DFT-LDA run on Sb1 Te2 (P-3m1), point defect Si_Sb, 1-in-9 replacement finished: density of states within about 0.4 eV of the Fermi level = 0.594 states/eV per atom
DFT (PBE) run on ZnMn2Se4 (zinc manganese selenide) (I4_1/amd), neutral point defect Va_Zn, 28-site supercell finished: mean outward shift of the defect site's first shell of neighbours = -0.002 Å, largest shift of a host atom = 0.086 Å